compound	symmetry	system	functional	remark	result
YTiHfIr2	I-4m2	on the lattice of YTiNbIr2	LDA	-	density of states within about 0.2 eV of the Fermi level 0.819 states/eV per atom
Ca3In2Ge	Cmmm, No. 65	-	BEEF-vdW	doubtful	density of states within about 0.2 eV of the Fermi level 0.310 states/eV per atom
CaHfSb	P4/nmm, No. 129	-	r2SCAN	-	density of states within about 0.2 eV of the Fermi level 0.316 states/eV per atom; Drude plasma energy (mean over directions) 2.818 eV; Drude plasma energy (in the basal plane) 3.406 eV; resistivity times mean free path, ρλ (mean over directions) 33.31 10⁻¹⁶ Ω m²; resistivity times mean free path, ρλ (in the basal plane) 22.72 10⁻¹⁶ Ω m²
Nb2CSi	P6_3/mmc, No. 194	-	PBEsol+SOC	-	density of states within about 0.2 eV of the Fermi level 0.352 states/eV per atom
La2PtSe	R-3m	-	r²SCAN+SOC	-	density of states within about 0.2 eV of the Fermi level 0.517 states/eV per atom; mean Fermi velocity 2.398 10⁵ m/s
Ti3TaNi2	Fmm2, No. 42	at the lattice parameters of Zr3TaNi2	r2SCAN	-	density of states within about 0.2 eV of the Fermi level 1.362 states/eV per atom; Drude plasma energy (mean over directions) 1.930 eV; resistivity times mean free path, ρλ (mean over directions) 21.08 10⁻¹⁶ Ω m²
Ti4SiN3	R-3m, No. 166	-	LDA	-	density of states within about 0.2 eV of the Fermi level 0.548 states/eV per atom
Sc2HfZn6	P6/mmm	-	rVV10	-	density of states within about 0.2 eV of the Fermi level 0.752 states/eV per atom